First-principles data

When the reaction Ru(C2H5)Cp(CO)2* → RuCp(CO)2* + C2H5* on Ru(0001) precovered with 5.0 O per nm² (1.59 nm² cell) is calculated with rev-vdW-DF2, the Ru-C distance in the transition state (breaking bond) is 2.52 Å, the magnitude of the transition state's imaginary frequency (rigid slab) is 248 cm-1, the net Bader charge on the adsorbate in the transition state is -0.77 e and the zero-point correction to the forward barrier is -0.11 eV.
When the elementary step Ru(C2H5)Cl(CO)3* + * → RuCl(CO)3* + C2H5* on Al-terminated RuAl(100) is calculated with rev-vdW-DF2, the Ru-C distance in the transition state (breaking bond) is 2.48 Å, the magnitude of the transition state's imaginary frequency (rigid slab) is 284 cm-1, the net Bader charge on the adsorbate in the transition state is -1.87 e and the zero-point correction to the forward barrier is -0.09 eV.
We ran rev-vdW-DF2 on the reaction Ru(CO)5* → Ru(CO)4* + CO* on Ru/Si-terminated CsCl-type RuSi(110) (remark: it probably has a faster way to split; further bonds break past the saddle) and found that its Ru-C distance in the transition state (breaking bond) is 2.48 Å, its magnitude of the transition state's imaginary frequency (rigid slab) is 43 cm-1, its net Bader charge on the adsorbate in the transition state is -0.52 e and its zero-point correction to the forward barrier is 0.00 eV.